[r2SCAN meta-GGA] amorphous gallium zinc oxide with an atomic Ga:Zn ratio of 5:1, O atom (bonded to 2 Ga and 1 Zn; 3.05 Å from the defect) at interstitial H (charge -1; as H on metal; nearest metals Ga at 1.5 Å, Ga at 2.4 Å, Ga at 2.6 Å, Ga at 3.0 Å and Ga at 3.1 Å) (remark: not checked against measurements; a learned potential made the glass; usually not the lowest form at this charge; without the cell's charged background, about 0.2 eV higher per unit of positive charge; with the core hole its sign may differ): initial-state O 1s binding-energy shift (relative to its element's mean in the defect-free film) = -0.01 eV, initial-state O 1s binding-energy shift (relative to the same atom without the defect) = -0.16 eV
[r2SCAN meta-GGA] amorphous In-Zn oxide (In:Zn = 2:1), O atom (bonded to 4 In; 2.57 Å from the defect) at an O vacancy holding two H (charge 0; as two H on metals; the missing O was bonded to 4 In; nearest metals In at 1.9 Å, In at 2.1 Å, In at 2.4 Å, In at 2.6 Å and In at 3.4 Å) (remark: not checked against measurements; a learned potential made the glass; with the core hole its sign may differ): initial-state O 1s binding-energy shift (relative to its element's mean in the defect-free film) = -0.20 eV, initial-state O 1s binding-energy shift (relative to the same atom without the defect) = 0.28 eV
[r2SCAN meta-GGA] amorphous Ga-Zn oxide (Ga:Zn = 2:1), O atom (bonded to 2 Ga and 1 Zn; 3.11 Å from the defect) at an O vacancy with one H 4.1 Å away (charge -1; as H on metal; the missing O was bonded to 2 Ga and 1 Zn; the metals nearest to the vacant site are Zn at 1.3 Å, Ga at 1.4 Å, Ga at 2.5 Å, Ga at 3.3 Å and Ga at 3.7 Å) (remark: not checked against measurements; a learned potential made the glass; metals trap two of the electrons; includes a lasting rearrangement of the glass; without the cell's charged background, about 0.2 eV higher per unit of positive charge; with the core hole its sign may differ): initial-state O 1s binding-energy shift (relative to its element's mean in the defect-free film) = -0.05 eV, initial-state O 1s binding-energy shift (relative to the same atom without the defect) = -0.30 eV
[r2SCAN meta-GGA] amorphous indium gallium oxide with an atomic In:Ga ratio of 1:2, O atom (bonded to 1 In and 3 Ga; 3.11 Å from the defect) at interstitial H (charge +1; as a hydroxyl; nearest metals In at 2.5 Å, In at 2.5 Å, In at 2.7 Å, Ga at 2.7 Å and Ga at 2.7 Å) (remark: not checked against measurements; a learned potential made the glass; without the cell's charged background, about 0.2 eV higher per unit of positive charge; with the core hole its sign may differ): initial-state O 1s binding-energy shift (relative to its element's mean in the defect-free film) = 0.29 eV, initial-state O 1s binding-energy shift (relative to the same atom without the defect) = 0.23 eV
[r2SCAN meta-GGA] amorphous oxide with a metal composition of In:Ga:Zn = 5:1:6, O atom (bonded to 1 In, 1 Ga and 2 Zn; 3.04 Å from the defect) at an O vacancy holding one H (charge +1; as H on metal; the missing O was bonded to 4 Zn; nearest metals Zn at 1.9 Å, Zn at 1.9 Å, Zn at 1.9 Å, Zn at 2.2 Å and Ga at 3.4 Å) (remark: not checked against measurements; a learned potential made the glass; without the cell's charged background, about 0.2 eV higher per unit of positive charge; with the core hole its sign may differ): initial-state O 1s binding-energy shift (relative to its element's mean in the defect-free film) = 0.31 eV, initial-state O 1s binding-energy shift (relative to the same atom without the defect) = -0.14 eV
[r2SCAN meta-GGA] amorphous oxide with a metal composition of In:Ga:Zn = 3:1:2, O atom (bonded to 4 In; 3.38 Å from the defect) at an O vacancy with one H 2.0 Å away (charge -1; as H on metal; the missing O was bonded to 3 In; the metals nearest to the vacant site are In at 1.7 Å, In at 1.7 Å, In at 2.2 Å, Ga at 3.6 Å and Ga at 3.6 Å) (remark: not checked against measurements; a learned potential made the glass; metals trap two of the electrons, and in HSE06 such forms are almost never as stable as charge +1; without the cell's charged background, about 0.2 eV higher per unit of positive charge; with the core hole its sign may differ): initial-state O 1s binding-energy shift (relative to its element's mean in the defect-free film) = 0.29 eV, initial-state O 1s binding-energy shift (relative to the same atom without the defect) = -0.05 eV
[r2SCAN meta-GGA] amorphous oxide with a metal composition of In:Ga:Zn = 1:3:6, O atom (bonded to 2 Ga and 1 Zn; 2.72 Å from the defect) at an O vacancy holding one H (charge -1; as H on metal; the missing O was bonded to 1 Ga and 2 Zn; nearest metals Ga at 1.8 Å, Zn at 1.9 Å, Zn at 2.5 Å, Ga at 2.9 Å and Zn at 3.4 Å) (remark: not checked against measurements; a learned potential made the glass; it may ionize in a larger cell; metals trap two of the electrons, and in HSE06 such forms are almost never as stable as charge +1; without the cell's charged background, about 0.2 eV higher per unit of positive charge; with the core hole its sign may differ): initial-state O 1s binding-energy shift (relative to its element's mean in the defect-free film) = -0.25 eV, initial-state O 1s binding-energy shift (relative to the same atom without the defect) = 0.14 eV
[r2SCAN meta-GGA] amorphous gallium zinc oxide with an atomic Ga:Zn ratio of 1:1, O atom (bonded to 2 Ga and 2 Zn; to 2 Ga and 1 Zn without the defect; 2.53 Å from the defect) at an O vacancy (charge 0; the missing O was bonded to 2 Ga and 1 Zn; nearest metals Ga at 1.2 Å, Ga at 1.6 Å, Zn at 2.1 Å, Zn at 2.8 Å and Ga at 3.2 Å) (remark: not checked against measurements; a learned potential made the glass; with the core hole its sign may differ): initial-state O 1s binding-energy shift (relative to its element's mean in the defect-free film) = 0.32 eV, initial-state O 1s binding-energy shift (relative to the same atom without the defect) = 0.09 eV